[HSE06] monoclinic Li2Pb2S3 [No. 12]: ΔHf = -0.93 eV atom⁻¹
[TM] HfNbSn2S8 [P3m1], Sb substituting for Sn (site 2 of 2), 1 in 6 (remark: doubtful: it includes the strain energy of another functional's geometry): substitutional energy = 1.16 eV